Simulation summary

Crystal & System & Functional & Remark & Quadrupole coupling C_Q of ⁷¹Ga [MHz] & Field-gradient asymmetry η \\
\hline
a-InGaZnO$_4$ obtained at a quenching rate of 270 K ps⁻¹ & Ga atom (bonded to 5 O at 1.91 to 1.98 Å), pristine, quenched model 5 & DFT (r2SCAN) & such values missed their lab check; a learned potential made the glass & 20.3 & 0.36 \\